Computed values

[RPBE] orthorhombic MnNb17O18 (001) [Pmmm]: adsorption energy of atomic nitrogen at the GGA-RPBE level = -1.30 eV
[r2SCAN] monoclinic Fe4Ni15Ge [Cm]: magnetic moment per atom = 1.12 Bohr magnetons per atom